Computed values

## a-MoO₃ with 4.1 OH/nm² (Mo native oxide model), reaction [C2H5O]* + MoO2Cl2 → Cl* + [C2H5O]MoO2Cl at a full inhibitor layer of ethanol (bound by EtOH + OH* → C2H5O* + H2O; 3.4 per nm²), less one molecule per cell,, 1.46 nm² supercell
rev-vdW-DF2//r²SCAN+rVV10 results
remark: not checked against measurements; one patch of a glass that a learned potential made
overall reaction energy, separated reactants to separated products: 0.20 eV